{"formula": "Ba5 Cd2 Zn4", "sg": "Amm2", "xc": "DFT (r2SCAN)", "E_form [eV per atom]": -0.22}
{"formula": "Ba1 Cu1 Sn3", "sg": "I4mm", "xc": "vdW-DF2", "theoretical electronic band gap [eV]": 0.00}
{"formula": "Al3 As3 In1 Sb1", "sg": "R3m", "xc": "WC", "average electron effective mass [mₑ]": 0.07}
{"formula": "tetragonal SrTiO3", "sg": "I4/mcm", "case": "As-for-O substitution (As(O)) (6-fold site), 1 in every 24 substituted", "xc": "DFT (r2SCAN)", "net spin magnetic moment per cell [μ_B]": 1, "highest spin magnetic moment among all atomic sites [μ_B]": 0.392}
{"formula": "SrPdAl3", "sg": "I4mm", "xc": "mBEEF", "remark": "doubtful: it includes the strain energy of another functional's geometry", "E_form [eV per atom]": -0.61}
{"formula": "Fe2 O5 Ti1", "sg": "C2/c", "case": "Mn-for-Fe substitution (Mn(Fe)), 1 in every 8 substituted", "xc": "r²SCAN+rVV10", "net spin magnetic moment per cell [μ_B]": 1, "highest spin magnetic moment among all atomic sites [μ_B]": 3.864}
{"formula": "Au4 In1 Sn5", "sg": "C2/m", "case": "Li-for-Au substitution (Li(Au)) (next to 2 In and 4 Sn), 1 in every 20 substituted", "xc": "DFT (r2SCAN)", "mean density of states in a window of roughly ±0.4 eV centred on E_F [states/eV per atom]": 0.365}
{"formula": "Cu3 Ge1", "sg": "Pm-3m", "case": "(311) facet, film thickness 4.4 Å", "xc": "DFT (r2SCAN)", "mean density of states in a window of roughly ±0.2 eV centred on E_F [states/eV per atom]": 0.243}